At the HSE06-D3(BJ)//r²SCAN+rVV10 level, the etch step (*Si)2(*SiI)SiI + HCl(g) → (*Si)2SiICl + *SiHI (HCl breaking the Si-Si dimer bond) on Si(100)-(2×1):I with one I per dimer atom (1.18 nm² cell) (remark: not checked against measurements; includes the strain of a crowded layer) shows an E_ads of the reactant (negative if bound) of -0.24 eV and a reaction energy from separated reactants to product of 1.01 eV.
At the ωB97X-D3(BJ) level, the reactant complex of the gas-phase protolysis Cu(dmap)2 + (CH3)2NNH2 → Cu(CH3N(CH3)NH)(dmap) + Hdmap (doublet; Hdmap: 1-dimethylamino-2-propanol, dmap: 1-dimethylamino-2-propoxide) shows a H–O distance (bond formed in the reaction) of 2.05 Å and a H-O Mayer bond order (bond formed by the reaction) of 0.07.
At the optB86b-vdW on r²SCAN geometries level, interstitial Mo in RuSi (space group Pm-3m) (remark: not checked against measurements; it pushes an atom of Ru off its site) shows a dissolution energy of Mo, referenced to bulk Mo of 7.29 eV.
According to r²SCAN, a vacancy of O in theta-Al2O3 (space group C2/m) (on the O site with 3 Al neighbours at a mean 1.79 Å, net spin 1 μB at charge +1 and 0 μB at charge 0, in a metastable form at charge +1) (remark: one charge is never the lowest (negative U); from an extrapolated curve; such barriers missed their lab check, and real ones can be far lower) has a classical hole trapping barrier from configuration-coordinate potential energy curves, defect charge 0 before capture of 0.04 eV.
At the HISS level, a C atom occupying an O lattice site in ordered Hf₀.₅Zr₀.₅O₂ (space group Pc) (on the O site with 2 Hf + 2 Zr neighbours at a mean 2.19 Å, and after taking an electron on the O site with 2 Hf + 2 Zr neighbours at a mean 2.19 Å, net spin 0 μB at charge +4 and 1 μB at charge +3, in a metastable form at charge +3) (remark: it has rearranged away from the named sites) shows a mass-weighted structural difference ΔQ = (Σ mi ΔR_i²)^½ between charge states +4 and +3 of 4.52 amu^½ Å and a ΔR_max between charge states +4 and +3 of 0.30 Å.
At the PBEsol ΔSCF on r²SCAN+rVV10 geometries level, an F atom (in F5W; bonded to W, and to Hf of the surface) of reacted WF6 (split into F5H2NW (with NH2 from the slab, on Hf and O) and F (on Hf)) on aminated m-HfO₂(001) with 3.8 bridging NH₂/nm² and 3.8 bridging OH/nm² (coverage 0.95 per nm²) (remark: its lab check passed, but had no case like this; the surface is metastable, as it has a lower form; other products may be lower) shows a F 1s BE (vs. E_vac of the adsorbate-free surface, one-point calibration to experiment) of 689.26 eV.
At the rev-vdW-DF2 level, the reaction tmm* → CH2C(CH)CH2* + H* on Al-terminated NiAl(100) (tmm: trimethylenemethane) (remark: not checked against measurements) shows a reaction energy with each species adsorbed separately of -0.15 eV.
According to HSE06 on r²SCAN geometries, a Zn atom (bonded to 4 O at 1.90 to 2.03 Å) (the higher in coupling of 2 such) in amorphous In-Zn oxide (In:Zn = 1:3) (defect-free, quenched sample 7) (remark: such values missed their lab check; a learned potential made the glass; the sign means little, as η is near 1) has a QCC C_Q for Zn-67 of 17.3 MHz.
According to HSE06 on r²SCAN geometries, a Zn atom (bonded to 5 O; 3.60 Å from the defect) at interstitial H (charge -1; as H on metal; nearest metals Zn at 1.6 Å, Ga at 2.2 Å, Ga at 2.6 Å, Ga at 3.0 Å and Zn at 3.1 Å) in amorphous oxide with a metal composition of In:Ga:Zn = 1:1:4 (remark: such values missed their lab check; a learned potential made the glass; usually not the lowest form at this charge; includes a lasting rearrangement of the glass) has a QCC C_Q for Zn-67 of 18.2 MHz.
According to HSE06-D3(BJ)//r²SCAN+rVV10, the reaction SH* → S* + H* (decomposition of an adsorbed fragment; the group's H moves to a surface As atom that is three or more bonds from its site, and its S atom bonds to a surface Al atom that is two bonds from its site) at two bonded surface atoms (Al-SH and As-H) on otherwise pristine AlAs(110) surface (1.36 nm² cell) (remark: its k-points omit Γ, so the gap may be too wide; the saddle covers only part of the step) has a calculated transition-state bandgap of the thin slab with surface states included of 2.25 eV.
At the rev-vdW-DF2 on r²SCAN+rVV10 geometries level, the reaction Si-O + H2 → Si-H + H-O of one molecule with one Si-O bond in Zn₂SiO₄ glass (at one 1.6 Å bond picked as typical, with the attacked Si bonded to 4 O, and the leaving O to 1 Si and 2 Zn at angles of 96° and 149° to the bond) (remark: barely checked against measurements; a learned potential made the glass; other bonds change too; probably about 0.2 eV too low, to judge by coupled cluster on molecules; the search is unsure in glasses with a metal; reducing the cations instead may be far more favourable; the attacked bond doesn't fully break) shows a transition-state energy relative to the gas-phase molecule and pristine glass of 1.74 eV and a ΔE‡ relative to the molecule's lowest minimum beside the bond of 1.55 eV.
At the transition-state theory with Eckart tunneling on ωB97M-V//ωB97X-D3(BJ) level, the gas-phase silylation reaction Ti(CH₃)Cl₃ + SiH₂Cl₂ → Ti(SiHCl₂)(CH₃)Cl₂ + HCl (remark: not checked against measurements) shows a log₁₀ reaction probability per collision (100 °C, high-pressure limit) of -32.4, a log₁₀ reaction probability per collision (200 °C, high-pressure limit) of -26.8, a log₁₀ reaction probability per collision (300 °C, high-pressure limit) of -23.1 and a log₁₀ reaction probability per collision (400 °C, high-pressure limit) of -20.5.
According to r²SCAN, one excess W atom in hydrogenated a-SiCN at 21 at.% H (Fermi level at mid-gap) (remark: not checked against measurements; the glass is a bond-switching model; no lower charge was tried; the guest binds to a flaw of the glass in some cells) has an energetically favored charge state of 0.00 e.
According to dielectric-dependent r²SCAN hybrid on r²SCAN geometries, Cu_Ga at the Ga core of the 30° Shockley partial dislocation in gallium antimonide (GaSb) (space group F-43m) (Burgers vector 1/6⟨112⟩, line along ⟨110⟩, glide plane (111), core structure: glide set, with its core atoms paired along the line, one defect per 17.3 Å of line) (remark: the same calculation in r2SCAN missed its lab check in Si; an electronic state is unsure) has a segregation energy from the bulk (charge state -2) to the dislocation core (charge state 0), Fermi level at mid-gap, sign chosen so that positive means attraction of 0.13 eV.
According to harmonic transition-state theory on optB88-vdW//rev-vdW-DF2, the elementary step HCN* + * → CN* + H* on Ir(100) (remark: the same calculation in rev-vdW-DF2 missed its lab check on barriers) has a log10(k1/s⁻¹), forward step, T = 200 °C of 6.4, a log10(k1/s⁻¹), forward step, T = 300 °C of 7.6, a log10(k1/s⁻¹), forward step, T = 400 °C of 8.5, a base-10 logarithm of the per-site reverse rate constant in s⁻¹ at 300 °C and unit coverages of 6.5 and a log10 of the fraction of gas-phase collisions with the surface that lead to reaction at 300 °C of 0.0.
According to r²SCAN, a defect pair of a Sn atom occupying a Zn lattice site and a Si atom occupying a Zn lattice site in zinc oxide (ZnO) (charge +2, Cs symmetry, local vibrational mode: the highest of 6, mainly a stretch of O-Si) has a modal KE fraction (O neighbour, 1.62 Å from defect Si) of 0.61, a kinetic energy distribution (KED) fraction for the Si atom in the defect of 0.37 and an angle of the mode eigenvector to the crystallographic c axis at the defect's silicon atom of 21 degrees.
According to HSE06//r²SCAN+rVV10, the removal of one surface atom as ZrF4(g) on restructured bare (001) surface of monoclinic ZrO₂ following uptake of 5.6 HF per nm² (1.07 nm² cell) (remark: not checked against measurements; a rebuilt layer, which a real surface needn't reach; an upper bound) has a ΔE_rem (minimum over sites found, any ligands supplied by the surface) of 3.85 eV.
At the r²SCAN+rVV10 level, an isolated slab with 6 metal-atom layers built from bulk ferroelectric Pca21 ZrO₂ in the (001) orientation (polar axis c, 1×2 cell, with 2 × (OH⁻ added on the positive face and H⁺ added on the negative face), doped with 2 Y for Zr and 1 O vacancy per 53 Å² cell, dopants in the outermost cation layer at the polarization's positive face) (remark: not checked against measurements; includes a lasting rearrangement of the host) shows a solution energy relative to bixbyite Y₂O₃ and monoclinic ZrO₂ of -0.222 eV per Y.
According to HISS, near-interface H interstitial in the nitrided SiO₂/4H-SiC(11-20) stack (4.9 Å into the amorphous SiO2 from interface 2, bonded to 1 O at charge +1, bonded to 1 Si at charge -1, Fermi level at the VBM of 4H-SiC, against H2 molecules) (remark: one site in one model; its depth differs with its charge; not checked against measurements) has a formation energy, charge state -1 of 4.38 eV.
At the r²SCAN+rVV10 level, the band of the antisymmetric N-H stretch of weakly hydrogen-bonded NH2 bonded to Si (one mode per cell) at the reacting site after the step N-H* + Hf(NMe2)4 → N-Hf(NMe2)3* + HNMe2 on β-Si₃N₄(0001) (NH₂: 6.0 nm⁻², NH: 6.0 nm⁻²) (1.5 nm² cell) (remark: not checked against measurements; the product may have lower forms) shows an integrated IR absorption intensity per cell, polarised along the surface normal of 0.6 km/mol.
According to transition-state theory on RPBE with r²SCAN+rVV10's prefactor, a single Mn atom adsorbed at the B step edge (triangular microfacet) of Mg(0001) (remark: the same calculation in r2SCAN+rVV10 missed its lab check on barriers) has a k_edge per path for hopping along the step foot (T = 25 °C) of 2e+09 s⁻¹, a k_edge per path for hopping along the step foot (T = 100 °C) of 7.8e+09 s⁻¹, a k_edge per path for hopping along the step foot (T = 250 °C) of 3.8e+10 s⁻¹ and a k_edge per path for hopping along the step foot (T = 400 °C) of 9.1e+10 s⁻¹.
At the rev-vdW-DF2 level, the (CH₃)₃CN-elimination step of adsorbed Mo((CH₃)₃CN)2(N(CH₃)₂)2 on Mo(110) at an Al areal density of 14.3 nm⁻², yielding Mo((CH₃)₃CN)(N(CH₃)₂)2* and (CH₃)₃CN* (1.75 nm² cell) (remark: the saddle has no imaginary mode on a rigid slab) shows a stretched Mo-N bond length in the TS geometry (bond breaking) of 2.83 Å, a net atomic Bader charges summed over the adsorbate in the transition state of -3.01 e and an E_ZPE(TS) − E_ZPE(IS) of -0.01 eV.
According to r²SCAN, an In atom (bonded to 5 O; 3.64 Å from the defect) at interstitial H (charge +1; as a hydroxyl; nearest metals Zn at 2.3 Å, Zn at 2.4 Å, In at 2.5 Å, Zn at 2.5 Å and Zn at 2.6 Å) in amorphous In-Zn-O with In:Zn = 1:2 (remark: such values missed their lab check, which had only other elements; a learned potential made the glass) has a ¹¹⁵In quadrupolar coupling constant C_Q of 115 MHz and an asymmetry parameter η of the electric field gradient tensor of 0.34.
At the HSE06 on r²SCAN geometries level, an H atom (neighbours Ga at 1.71 Å (which has 3 O), Ga at 1.74 Å (3 O); nearest O at 2.56 and 2.68 Å) at an O vacancy holding one H (charge +1; as H on metal; the missing O was bonded to 3 Ga; nearest metals Ga at 1.8 Å, Ga at 1.9 Å, Ga at 2.5 Å, Zn at 3.4 Å and Zn at 3.6 Å) in amorphous Ga-Zn-O with Ga:Zn = 1:2 (remark: such values missed their lab check, which had only other elements; a learned potential made the glass; includes a lasting rearrangement of the glass) shows a ²H QCC (C_Q) of 0.072 MHz and an asymmetry parameter η of the electric field gradient tensor of 0.25.